{"compound": "H-adsorbed Ir(111) (θ = 23.6 H/nm², initially adsorbate-free surface)", "system": "removal of one surface atom as IrH(g), 0.76 nm² cell", "method": "rev-vdW-DF2//r2SCAN+rVV10", "remark": "not checked against measurements; an upper bound", "lowest-energy removal cost among the sites examined, any ligands taken off the surface [eV]": 6.50}
{"compound": "S-adsorbed Cu(111) (θ = 13.7 S/nm², initially adsorbate-free surface)", "system": "removal of one surface atom as Cu(g), 0.66 nm² cell", "method": "r2SCAN+rVV10", "remark": "not checked against measurements; a rebuilt layer, which a real surface needn't reach; an upper bound", "lowest-energy removal cost among the sites examined, any ligands taken off the surface [eV]": 4.38}
{"compound": "initially bare Al(100), after adsorbing 9.4 F per nm²", "system": "removal of one surface atom as AlF3(g), 1.27 nm² cell", "method": "RPBE//r2SCAN+rVV10", "remark": "not checked against measurements; a rebuilt layer, which a real surface needn't reach; an upper bound", "lowest-energy removal cost among the sites examined, any ligands taken off the surface [eV]": 1.33}
{"compound": "(001) surface of hydroxylated monoclinic HfO2, 7.6 bridging OH groups per nm², following adsorption of 0.9 HCl per nm²", "system": "removal of one surface atom as H2O(g), 1.05 nm² cell", "method": "rev-vdW-DF2//r2SCAN+rVV10", "remark": "not checked against measurements; an upper bound", "lowest-energy removal cost among the sites examined, any ligands taken off the surface [eV]": 1.43}
{"compound": "Si0.5Ge0.5(100)-(2×1), with one H on each dimer atom, after replacing 1.6 H per nm² by I", "system": "removal of one surface atom as GeI(g), 1.23 nm² cell", "method": "HSE06//r2SCAN+rVV10", "remark": "not checked against measurements; an upper bound; one random arrangement of the alloy", "lowest-energy removal cost among the sites examined, any ligands taken off the surface [eV]": 5.09}
{"compound": "AlN(10-10), with one NH2 on each top Al and one H on each top N, after adsorbing 1.1 HCl per nm²", "system": "removal of one surface atom as NH3(g), 0.93 nm² cell", "method": "r2SCAN+rVV10", "remark": "not checked against measurements; an upper bound", "lowest-energy removal cost among the sites examined, any ligands taken off the surface [eV]": 0.67}
{"compound": "initially bare amorphous Al2O3, after adsorbing 5.4 HF per nm²", "system": "removal of one surface atom as H2O(g), 1.11 nm² cell", "method": "HSE06//r2SCAN+rVV10", "remark": "not checked against measurements; a rebuilt layer, which a real surface needn't reach; an upper bound; one patch of a glass that a learned potential made; the slab may be too thin", "lowest-energy removal cost among the sites examined, any ligands taken off the surface [eV]": 0.87}
{"compound": "initially bare Si(100), with buckled dimers (p(2×2)), after adsorbing 5.1 HBr per nm²", "system": "removal of one surface atom as SiHBr(g), 1.18 nm² cell", "method": "rev-vdW-DF2//r2SCAN+rVV10", "remark": "not checked against measurements; a rebuilt layer, which a real surface needn't reach; an upper bound", "lowest-energy removal cost among the sites examined, any ligands taken off the surface [eV]": 3.68}